DFT results

Task: estimate the HSE result for Sr<sub>2</sub>GeF<sub>8</sub> [C2/m].
Answer: calculated band gap 7.6 eV

Q: What does r²SCAN give for HgSnN2 [I-42d]?
A: The calculated band gap is 0.0 eV.

Q: What does LDA give for In<sub>4</sub>AlP<sub>3</sub>As<sub>2</sub> [Imm2]?
A: The calculated band gap is 0.2 eV.

Task: estimate the DD-r2SCANH result for Cs<sub>3</sub>VO<sub>4</sub> (cesium orthovanadate) [Imm2].
Answer: calculated band gap 6.6 eV

Q: What does DD-RSH-CAM give for Cd<sub>7</sub>BeS<sub>6</sub>Se<sub>2</sub> [P3m1]?
A: The calculated band gap is 2.0 eV.

Task: estimate the r²SCAN result for Ti<sub>2</sub>MnPt<sub>2</sub>CoAl<sub>2</sub> [C222] (C222-type ordering).
Answer: calculated band gap 0.0 eV

Q: What does SCAN+rVV10 give for SnWS<sub>2</sub>Se<sub>2</sub> [Pm] (external pressure of 4 GPa)?
A: The calculated band gap is 0.0 eV.

Task: estimate the HSE result for Cu<sub>2</sub>NbVO<sub>6</sub> [R3] ([0001] axis strained uniaxially by -1.5%).
Answer: calculated band gap 1.9 eV

Q: What does rev-vdW-DF2 give for ReF6 [R-3]?
A: The calculated band gap is 0.0 eV.

Q: What does HSE give for YZn2Al [P63/mmc] (on the lattice of YPd2Al)?
A: The calculated band gap is 0.0 eV.

Q: What does DD-RSH-CAM give for ZnHfO<sub>3</sub> [R-3]?
A: The calculated band gap is 7.0 eV.

Task: estimate the r2SCANh result for AgIn<sub>2</sub>AsSe<sub>2</sub> [I-4m2].
Answer: calculated band gap 0.6 eV

Q: What does HSE give for Hf<sub>3</sub>Zr<sub>2</sub>C<sub>4</sub>N [R3m] (cell parameters taken from Hf<sub>3</sub>V<sub>2</sub>C<sub>4</sub>N)?
A: The calculated band gap is 0.0 eV.

Task: estimate the HSE result for FePt<sub>2</sub>Ni [Pmmm].
Answer: calculated band gap 0.0 eV

Task: estimate the HSE result for MgScRhPt [P-42m].
Answer: calculated band gap 0.0 eV

Task: estimate the PBEsol+DMFT result for IrCo5Ag2 [Amm2] (+1% uniaxial strain along [001], other dimensions held).
Answer: calculated band gap 0.0 eV

Q: What does DD-r2SCANH+SOC give for C<sub>6</sub>H<sub>6</sub>Se<sub>4</sub> [P2<sub>1</sub>]?
A: The calculated band gap is 2.4 eV.

As measured, TaRh (phase not stated) has a band gap of 0 eV (a metal, no gap).
Task: estimate the HISS result for TaRh [Pm-3m].
Answer: calculated band gap 0.0 eV

Task: estimate the r2SCAN-L result for Li<sub>2</sub>MgY<sub>3</sub>S<sub>6</sub> [C2/m] (remark: doubtful: the cell isn't fully relaxed).
Answer: calculated band gap 0.0 eV

Task: estimate the r²SCAN result for B<sub>7</sub>N<sub>5</sub>P<sub>2</sub> [R3m] ((11-20)-plane biaxial strain: +1.5%).
Answer: calculated band gap 0.0 eV

Q: What does GGA-PBEsol give for LiIn<sub>2</sub>GaI<sub>4</sub> [P2/m]?
A: The calculated band gap is 0.7 eV.

Task: estimate the r²SCAN result for Sr2HfZrP4 [P-1].
Answer: calculated band gap 0.0 eV

Task: estimate the r²SCAN result for MgCu5S5Se [P3m1] (+0.75% biaxial strain in the (0001) plane).
Answer: calculated band gap 0.0 eV

Task: estimate the HSE12 result for Ti2MoC2 [P-6m2].
Answer: calculated band gap 0.0 eV

Task: estimate the r²SCAN result for VSn<sub>4</sub>S<sub>8</sub>Se<sub>2</sub> [P3m1].
Answer: calculated band gap 0.0 eV

Task: estimate the rev-vdW-DF2 result for Cs<sub>6</sub>OSe<sub>2</sub> [P-3m1] (external pressure of 0.5 GPa).
Answer: calculated band gap 1.9 eV

Q: What does HSE give for Ir<sub>7</sub>Pd<sub>2</sub> [P-31m]?
A: The calculated band gap is 0.0 eV.

Task: estimate the mBEEF result for InAl<sub>2</sub>As<sub>2</sub>Sb [Cm].
Answer: calculated band gap 1.3 eV

Task: estimate the HISS result for LaAu<sub>4</sub>Al<sub>3</sub> [P4/mmm].
Answer: calculated band gap 0.0 eV

Q: What does HSE give for MgMnRhPt [F-43m]?
A: The calculated band gap is 0.0 eV.

Task: estimate the TASK result for BaMnCO<sub>3</sub>F<sub>2</sub> [P6<sub>3</sub>/m] (in the ferromagnetic phase).
Answer: calculated band gap 4.5 eV

Task: estimate the HSE result for Co<sub>3</sub>PdMn<sub>2</sub> [Amm2].
Answer: calculated band gap 0.0 eV